Simulation summary

[transition-state theory on optB88-vdW//r2SCAN+rVV10] amorphous Al2O3 with 7.2 OH per nm², reaction O-H* + MoCl5 → O-MoCl4* + HCl at a full inhibitor layer of benzotriazole (bound by benzotriazole + OH* → C6H4N3* + H2O; 3.6 per nm²), less one molecule per cell,, 1.11 nm² cell, gas at 10 Pa (remark: not checked against measurements; from a constrained structure, not a true saddle; one patch of a glass that a learned potential made; the slab has a lower form; the true top may be higher; with estimated vibrations): Arrhenius E_a of the reaction from the adsorbed state at 400 °C = 1.13 eV, lg(k/s⁻¹) for the reaction starting from the adsorbed state, 400 °C = 4.1, log10 of the reactive sticking coefficient at 400 °C = -2.8
[transition-state theory on r2SCAN+rVV10] a-Si₃N₄ with 4.3 NH₂/nm² and 4.3 NH/nm², reaction N-H* + HfCl4 → N-HfCl3* + HCl at a full inhibitor layer of methanesulfonic acid (bound by MeSO3H + NH2* → CH3SO3* + NH3; 3.4 per nm²), less one molecule per cell,, in-plane cell area 1.16 nm², pressure of the gas 10 Pa (remark: not checked against measurements; an unconfirmed saddle; its edge-sharing tetrahedra may be unusually reactive; one patch of a glass that a learned potential made; the slab has a lower form; with estimated vibrations): Arrhenius E_a of the reaction from the adsorbed state at 250 °C = 1.14 eV, base-10 logarithm of the Arrhenius A factor for reaction from the adsorbed precursor state in s⁻¹ at 250 °C = 13.1, lg(k/s⁻¹) for the reaction starting from the adsorbed state, 250 °C = 2.1, log10(k_−1/s⁻¹) for the reverse step at 250 °C = 8.5, log10 of the reactive sticking coefficient at 250 °C = -4.1
[transition-state theory on ωB97M-V//r2SCAN+rVV10] amorphous SiO₂ film surface with an areal OH density of 4.1/nm², reaction O-[C3H9Si]* + Ru(EtCp)2 → O-Ru(EtCp)* + [C3H9Si]EtCp (Ru(EtCp)2 = bis(ethylcyclopentadienyl)ruthenium) at a full inhibitor layer of hexamethyldisilazane (bound by SiMe3(NHSiMe3) + H* → SiC3H9* + SiC3H11N; 2.8 per nm²), in-plane cell area 1.45 nm², pressure of the gas 10 Pa (remark: not checked against measurements; from a constrained structure, not a true saddle; one patch of a glass that a learned potential made; the slab has a lower form; with estimated vibrations): Arrhenius E_a of the reaction from the adsorbed state at 250 °C = 4.36 eV, lg(k/s⁻¹) for the reaction starting from the adsorbed state, 250 °C = -31.0, log10 of the reactive sticking coefficient at 250 °C = -43.1
[transition-state theory on optB88-vdW//r2SCAN+rVV10] bare Ru(0001), reaction Ru(cymene)(chd) → C16H21Ru* + H* (by C-H scission; Ru(cymene)(chd) = (1,3-cyclohexadiene)(p-cymene)ruthenium) at a full inhibitor layer of butanethiol (bound by BuSH → C4H9S* + ½ H2; 5.7 per nm²), 1.57 nm² cell, gas at 10 Pa (remark: not checked against measurements; from a constrained structure, not a true saddle; with estimated vibrations): Arrhenius E_a of the reaction from the adsorbed state at 250 °C = 6.80 eV, lg(k/s⁻¹) for the reaction starting from the adsorbed state, 250 °C = -53.2, log10 of the reactive sticking coefficient at 250 °C = -64.7
[transition-state theory on r2SCAN+rVV10] Si(100)-(2×1), with one H on each dimer atom, reaction Si-H* + MoCp2H2 → Si-MoH2(C5H5)* + CpH (MoCp2H2 = bis(cyclopentadienyl)dihydridomolybdenum), 1.18 nm² cell, gas at 10 Pa (remark: this method missed its lab check on sticking probabilities; a higher saddle may lie on the way; a lower path may exist; with estimated vibrations): Arrhenius E_a of the reaction from the adsorbed state at 250 °C = 1.47 eV, base-10 logarithm of the Arrhenius A factor for reaction from the adsorbed precursor state in s⁻¹ at 250 °C = 12.8, lg(k/s⁻¹) for the reaction starting from the adsorbed state, 250 °C = -1.4, log10(k_−1/s⁻¹) for the reverse step at 250 °C = 9.5, log10 of the reactive sticking coefficient at 250 °C = -14.7
[transition-state theory on rev-vdW-DF2//r2SCAN+rVV10] pristine Mo(110), reaction Mo(cht)(CO)3 → Mo(cht)(CO)2* + CO* (Mo(cht)(CO)3 = tricarbonyl(cycloheptatriene)molybdenum) at a full inhibitor layer of aniline (bound by aniline → C6H6N* + ½ H2; 2.6 per nm²), less one molecule per cell,, in-plane cell area 1.54 nm², pressure of the gas 10 Pa (remark: not checked against measurements; a spectator ligand has slipped on or left its metal; an unconfirmed saddle; with estimated vibrations): Arrhenius E_a of the reaction from the adsorbed state at 250 °C = 1.15 eV, lg(k/s⁻¹) for the reaction starting from the adsorbed state, 250 °C = 2.0, log10(k_−1/s⁻¹) for the reverse step at 250 °C = 11.8, log10(r_fwd / s⁻¹) per site at 250 °C, reverse reaction neglected = 2.0
[transition-state theory on r2SCAN+rVV10] bare Pt(111), reaction HfCl4 → HfCl3* + Cl* at a full inhibitor layer of (dimethylamino)trimethylsilane (bound by SiMe3(NMe2) → SiC5H14N* + ½ H2; 1.8 per nm²), 1.67 nm² cell, gas at 10 Pa (remark: not checked against measurements; from a constrained structure, not a true saddle; the inhibitors move aside, over an unknown barrier; the top may be a constrained point on the way into the layer; with estimated vibrations): Arrhenius E_a of the reaction from the adsorbed state at 250 °C = 0.41 eV, base-10 logarithm of the Arrhenius A factor for reaction from the adsorbed precursor state in s⁻¹ at 250 °C = 12.1, lg(k/s⁻¹) for the reaction starting from the adsorbed state, 250 °C = 8.1, log10(k_−1/s⁻¹) for the reverse step at 250 °C = -0.1, log10(r_fwd / s⁻¹) per site at 250 °C, reverse reaction neglected = -0.5
[transition-state theory on optB88-vdW//r2SCAN+rVV10] bare W(110), reaction Mo(NMe2)4 → C8H23MoN4* + H* (by C-H scission; Mo(NMe2)4 = tetrakis(dimethylamido)molybdenum) at a full inhibitor layer of acetylacetone (enol) (bound by Hacac → C5H7O2* + ½ H2; 2.7 per nm²), 1.48 nm² cell, gas at 10 Pa (remark: not checked against measurements; with estimated vibrations): Arrhenius E_a of the reaction from the adsorbed state at 250 °C = 1.73 eV, lg(k/s⁻¹) for the reaction starting from the adsorbed state, 250 °C = -8.0, log10 of the reactive sticking coefficient at 250 °C = -19.2
[transition-state theory on rev-vdW-DF2//r2SCAN+rVV10] pristine Cu(111), reaction Hf(NMe2)4 → C8H23HfN4* + H* (by C-H scission; Hf(NMe2)4 = tetrakis(dimethylamido)hafnium) at a full inhibitor layer of ethanethiol (bound by EtSH → C2H5S* + ½ H2; 6.1 per nm²), less one molecule per cell,, in-plane cell area 1.48 nm², pressure of the gas 10 Pa (remark: not checked against measurements; an unconfirmed saddle; with estimated vibrations): Arrhenius E_a of the reaction from the adsorbed state at 250 °C = 1.40 eV, lg(k/s⁻¹) for the reaction starting from the adsorbed state, 250 °C = -3.6, log10 of the reactive sticking coefficient at 250 °C = -17.7
[transition-state theory on r2SCAN+rVV10] amorphous Ta2O5 with 4.7 OH per nm², reaction O-H* + HfCl4 → O-HfCl3* + HCl at a full inhibitor layer of trimethoxy(propyl)silane (bound by Si(nPr)(OMe)3 + H* → SiC5H13O2* + CH4O; 1.6 per nm²), 1.27 nm² cell, gas at 10 Pa (remark: not checked against measurements; one patch of a glass that a learned potential made; the slab has a lower form; with estimated vibrations): Arrhenius E_a of the reaction from the adsorbed state at 250 °C = 0.65 eV, base-10 logarithm of the Arrhenius A factor for reaction from the adsorbed precursor state in s⁻¹ at 250 °C = 13.1, lg(k/s⁻¹) for the reaction starting from the adsorbed state, 250 °C = 6.9, log10(k_−1/s⁻¹) for the reverse step at 250 °C = 10.2, E_A (Arrhenius) for volatile product desorption at 250 °C = 0.34 eV, base-10 logarithm of the Arrhenius A factor for release of the gaseous product from the surface, in s⁻¹, at 250 °C = 15.5
[transition-state theory on ωB97M-V//r2SCAN+rVV10] amorphous HfO2 with 6.7 OH per nm², reaction O-H* + HfCl4 → O-HfCl3* + HCl at a full inhibitor layer of trimethoxy(propyl)silane (bound by Si(nPr)(OMe)3 + H* → SiC5H13O2* + CH4O; 2.5 per nm²), less one molecule per cell,, 1.19 nm² cell, gas at 10 Pa (remark: not checked against measurements; one patch of a glass that a learned potential made; with estimated vibrations): Arrhenius E_a of the reaction from the adsorbed state at 250 °C = 0.75 eV, lg(k/s⁻¹) for the reaction starting from the adsorbed state, 250 °C = 5.8, log10(k_−1/s⁻¹) for the reverse step at 250 °C = 7.2, E_A (Arrhenius) for volatile product desorption at 250 °C = 0.31 eV, base-10 logarithm of the product desorption rate constant in s⁻¹ at 250 °C = 11.2, log10 of the reactive sticking coefficient at 250 °C = 0.0
[transition-state theory on r2SCAN+rVV10] hydroxylated monoclinic ZrO2(-111), with 4.5 bridging OH per nm², carrying the product of O-H* + Ru(EtCp)2 → O-Ru(EtCp)* + EtCpH, reaction Ru(EtCp)* + H2 → RuH* + EtCpH, in-plane cell area 1.33 nm², pressure of the gas 10 Pa (remark: not checked against measurements; a lower path may exist; the precursor's own reaction is doubtful): Arrhenius E_a of the reaction from the adsorbed state at 250 °C = 1.27 eV, base-10 logarithm of the Arrhenius A factor for reaction from the adsorbed precursor state in s⁻¹ at 250 °C = 12.9, lg(k/s⁻¹) for the reaction starting from the adsorbed state, 250 °C = 0.7, log10(k_−1/s⁻¹) for the reverse step at 250 °C = 1.6, log10(r_fwd / s⁻¹) per site at 250 °C, reverse reaction neglected = -8.6
[transition-state theory on r2SCAN+rVV10] clean TiN(100), reaction TiCl4 → TiCl3* + Cl*, in-plane cell area 1.16 nm², pressure of the gas 10 Pa (remark: this method missed its lab check on sticking probabilities; a structure isn't fully relaxed; the path was followed in a higher electronic state): Arrhenius E_a of the reaction from the adsorbed state at 250 °C = 1.26 eV, base-10 logarithm of the Arrhenius A factor for reaction from the adsorbed precursor state in s⁻¹ at 250 °C = 13.4, lg(k/s⁻¹) for the reaction starting from the adsorbed state, 250 °C = 1.3, log10(k_−1/s⁻¹) for the reverse step at 250 °C = 9.8, log10(r_fwd / s⁻¹) per site at 250 °C, reverse reaction neglected = 1.3
[transition-state theory on HSE06-D3(BJ)//r2SCAN+rVV10] amorphous TiO2 with 4.1 OH per nm², reaction O-H* + MoO2Br2 → O-MoO2Br* + HBr, 1.46 nm² cell, gas at 10 Pa (remark: r2SCAN+rVV10 missed its lab check on sticking probabilities; a higher saddle may lie on the way; a lower path may exist; one patch of a glass that a learned potential made): Arrhenius E_a of the reaction from the adsorbed state at 250 °C = 0.13 eV, lg(k/s⁻¹) for the reaction starting from the adsorbed state, 250 °C = 12.1, log10(k_−1/s⁻¹) for the reverse step at 250 °C = 10.8, log10 of the reactive sticking coefficient at 250 °C = 0.0
[transition-state theory on r2SCAN+rVV10] Cu2O(100) with 5.6 bridging OH per nm² (a model of copper's native oxide), reaction Mo(cht)(CO)3 → Mo(cht)(CO)2* + CO (Mo(cht)(CO)3 = tricarbonyl(cycloheptatriene)molybdenum), 1.43 nm² cell, gas at 10 Pa (remark: this method missed its lab check on sticking probabilities): Arrhenius E_a of the reaction from the adsorbed state at 250 °C = 1.29 eV, base-10 logarithm of the Arrhenius A factor for reaction from the adsorbed precursor state in s⁻¹ at 250 °C = 12.3, lg(k/s⁻¹) for the reaction starting from the adsorbed state, 250 °C = -0.2, log10(k_−1/s⁻¹) for the reverse step at 250 °C = 6.7, log10 of the reactive sticking coefficient at 250 °C = -9.9
[transition-state theory on optB88-vdW//r2SCAN+rVV10] Si0.5Ge0.5(100)-(2×1), with one H on each dimer atom, reaction Ge-H* + BCl3 → Ge-Cl* + BHCl2, 1.22 nm² cell, gas at 10 Pa (remark: r2SCAN+rVV10 missed its lab check on sticking probabilities; one random arrangement of the alloy): Arrhenius E_a of the reaction from the adsorbed state at 250 °C = 0.39 eV, lg(k/s⁻¹) for the reaction starting from the adsorbed state, 250 °C = 7.9, log10(k_−1/s⁻¹) for the reverse step at 250 °C = 8.0, log10 of the reactive sticking coefficient at 250 °C = -4.8
[transition-state theory on r2SCAN+rVV10] clean TiC(100), reaction HfCl4 → HfCl3* + Cl* at a full inhibitor layer of butanethiol (bound by BuSH → C4H9S* + H*; 2.5 per nm²), less one molecule per cell,, in-plane cell area 1.21 nm², pressure of the gas 10 Pa (remark: not checked against measurements; with estimated vibrations): Arrhenius E_a of the reaction from the adsorbed state at 250 °C = 1.30 eV, base-10 logarithm of the Arrhenius A factor for reaction from the adsorbed precursor state in s⁻¹ at 250 °C = 13.1, lg(k/s⁻¹) for the reaction starting from the adsorbed state, 250 °C = 0.6, log10(k_−1/s⁻¹) for the reverse step at 250 °C = 11.5, log10(r_fwd / s⁻¹) per site at 250 °C, reverse reaction neglected = 0.6
[transition-state theory on rev-vdW-DF2//r2SCAN+rVV10] amorphous MoO3 with 4.1 OH per nm² (a model of molybdenum's native oxide), carrying the product of O-H* + MoO2Cl2 → O-MoO2Cl* + HCl, reaction MoO2Cl* + H2 → MoHO2* + HCl, in-plane cell area 1.46 nm², pressure of the gas 10 Pa (remark: not checked against measurements; an approximate top, which may be no true saddle; one patch of a glass that a learned potential made; the precursor's own reaction is doubtful; with estimated vibrations): Arrhenius E_a of the reaction from the adsorbed state at 250 °C = 1.24 eV, lg(k/s⁻¹) for the reaction starting from the adsorbed state, 250 °C = -2.6, log10(k_−1/s⁻¹) for the reverse step at 250 °C = 10.0, log10 of the reactive sticking coefficient at 250 °C = -14.6
[transition-state theory on optB88-vdW//r2SCAN+rVV10] AlN(0001), with NH2 on three in four of the top Al atoms and NH3 on the rest, carrying the product of Mo(CO)6 → Mo(CO)5* + CO, reaction Mo(CO)5* + H2 → Mo(CO)5(H2) (which leaves the surface), in-plane cell area 1.00 nm², pressure of the gas 10 Pa (remark: not checked against measurements; the polar slab has an unscreened field): Arrhenius E_a of the reaction from the adsorbed state at 250 °C = 0.93 eV, lg(k/s⁻¹) for the reaction starting from the adsorbed state, 250 °C = 2.4, log10(k_−1/s⁻¹) for the reverse step at 250 °C = 8.9, log10 of the reactive sticking coefficient at 250 °C = -9.2
[transition-state theory on HSE06-D3(BJ)//r2SCAN+rVV10] hexagonal-phase La₂O₃(0001) hydroxylated to 10.0 OH groups/nm², reaction HfCl4 → HfCl3* + Cl*, in-plane cell area 1.20 nm², pressure of the gas 10 Pa (remark: r2SCAN+rVV10 missed its lab check on sticking probabilities; includes a rearrangement of the surface; other bonds change too; the slab has a lower form; the surface has many forms, and lower ones may exist): Arrhenius E_a of the reaction from the adsorbed state at 250 °C = 0.67 eV, lg(k/s⁻¹) for the reaction starting from the adsorbed state, 250 °C = 6.4, log10(r_fwd / s⁻¹) per site at 250 °C, reverse reaction neglected = 4.1
[transition-state theory on r2SCAN+rVV10] amorphous WO₃ with an OH density of 4.1 nm⁻², as a model of native W oxide, reaction O-H* + MoO2Cl2 → O-MoO2Cl* + HCl, in-plane cell area 1.46 nm², pressure of the gas 10 Pa (remark: this method missed its lab check on sticking probabilities; a lower path may exist; one patch of a glass that a learned potential made; other bonds change too): Arrhenius E_a of the reaction from the adsorbed state at 250 °C = 0.37 eV, base-10 logarithm of the Arrhenius A factor for reaction from the adsorbed precursor state in s⁻¹ at 250 °C = 12.0, lg(k/s⁻¹) for the reaction starting from the adsorbed state, 250 °C = 8.5, log10(k_−1/s⁻¹) for the reverse step at 250 °C = 11.1, log10 of the reactive sticking coefficient at 250 °C = -2.3